Simulation summary

We ran EAM (force field) on gold ([110] axis strained by +3%, remaining dimensions unchanged) and found that its E_strain is 8.726 meV/atom and its uniaxial stress σ (positive in tension) is 4.899 GPa.
We ran DFT (r2SCAN) on K3F2Br (Immm) (+1.5% uniaxial strain along [100]) and found that its E_strain is 0.377 meV/atom and its uniaxial stress σ (positive in tension) is 0.318 GPa.
We ran DFT (r2SCAN) on SnSi7 (P3m1) (+2.4% biaxial strain parallel to (0001)) and found that its E_strain is 15.40 meV/atom and its direction-averaged in-plane stress σ_ip (positive for tension) is 4.550 GPa.
When ZnCd2BeS4 (R3m) (under uniaxial strain of -2.4% in the [11-20] direction) is calculated with PET-OMAD-S+D3(BJ) (machine-learned potential), the E_strain is 2.412 meV/atom and the uniaxial stress σ (positive in tension) is -1.621 GPa.